Crystal; Space group; System; Method; d_NN(In) at the dislocation core [Å]; Löwdin Q(In), core site [e]; Distance from the dislocation core center to the most stable site [Å]; Voronoi excess volume of its most favourable core site before segregation [%]
cubic Mo; No. 229; In substituting for Mo at a ⟨100⟩ edge dislocation, Burgers vector b = ⟨100⟩, ξ = ⟨011⟩, glide on (011), linear defect density of 1 per 8.9 Å; DFT (PBEsol); 2.92; -0.87; 3.1; 18.1